pseudomorphic V on monolayer h-BN
functional: rev-vdW-DF2
remark: the same calculation in r2SCAN+rVV10 missed its lab check on wetting
energy per atom to add monolayer 1 from the unstrained bulk metal (negative if it wets): 1.34 eV
energy per atom to add monolayer 2 from the unstrained bulk metal: 0.40 eV
energy per atom to add monolayer 3 from the unstrained bulk metal: 0.23 eV
change in surface energy from the first monolayer, against the bulk metal: 3.93 J/m²

amorphous multicomponent oxide with In, Ga and Zn cations in a mole ratio of 3:1:1, O atom (bonded to 3 In; 3.43 Å from the defect) at interstitial H (charge -1; as a hydroxyl; nearest metals In at 2.5 Å, In at 2.6 Å, In at 2.7 Å, Zn at 2.8 Å and In at 2.8 Å)
functional: DFT (r2SCAN)
remark: such values missed their lab check; a learned potential made the glass; metals trap two of the electrons, and in HSE06 such forms are almost never as stable as charge +1; includes a lasting rearrangement of the glass
quadrupole coupling C_Q of ¹⁷O: 5.02 MHz
field-gradient asymmetry η: 0.30

Ti₅Si₃ (space group P6₃/mcm, #193), O interstitial defect, p(H₂O) = p(H₂) = 1 bar, assuming no compound formation
functional: PBEsol on rescaled r2SCAN geometries
remark: not checked against measurements; beyond the dilute limit, so only a formal value
log10 of the solubility in O atoms per host atom (100 °C): 41.1
log10 of the solubility in O atoms per host atom (400 °C): 21.6
log10 of the solubility in O atoms per host atom (800 °C): 12.7

Mo on Te's site in free-standing monolayer 2H-MoTe2
functional: hybrid DFT (HSE06)
remark: the defect holds the carrier little better than the perfect sheet does; such values missed their lab check
transition level above valence band (-1/-2): 1.82 eV
transition level below conduction band (-1/-2): -0.25 eV
transition level relative to the vacuum level (-1/-2): -3.40 eV